Simulation summary

According to r2SCAN meta-GGA, VMn2Si6 in #21 has an average QTAIM charge of V of 0.82 e, an average QTAIM charge of Mn of 0.15 e and an average QTAIM charge of Si of -0.19 e.
At the r2SCAN meta-GGA level, LaB5O9 in P21/c shows an average QTAIM charge of La of 2.32 e, an average QTAIM charge of B of 2.44 e and an average QTAIM charge of O of -1.61 e.
At the r2SCAN meta-GGA level, Mg3Ni4As4 in Immm shows an average QTAIM charge of Mg of 1.66 e, an average QTAIM charge of Ni of -0.16 e and an average QTAIM charge of As of -1.08 e.
At the r2SCAN meta-GGA level, Pd3Te2Se2 in #12 shows an average QTAIM charge of Pd of 0.06 e, an average QTAIM charge of Te of 0.21 e and an average QTAIM charge of Se of -0.30 e.
According to r²SCAN+rVV10, C4H14F6N8S2Si in #2 has an average QTAIM charge of Si of 3.41 e, an average QTAIM charge of C of 1.32 e, an average QTAIM charge of N of -1.31 e, an average QTAIM charge of H of 0.50 e, an average QTAIM charge of S of 0.00 e and an average QTAIM charge of F of -0.87 e.
According to r2SCAN meta-GGA, Th7Ni3 in P63mc has an average QTAIM charge of Th of 0.68 e and an average QTAIM charge of Ni of -1.59 e.
At the r2SCAN meta-GGA level, YNbRh2Bi2 in #31 shows an average QTAIM charge of Y of 1.65 e, an average QTAIM charge of Nb of 1.30 e, an average QTAIM charge of Rh of -1.17 e and an average QTAIM charge of Bi of -0.31 e.
According to r2SCAN meta-GGA, Ni5B16 in Pmma has an average QTAIM charge of Ni of 0.35 e and an average QTAIM charge of B of -0.11 e.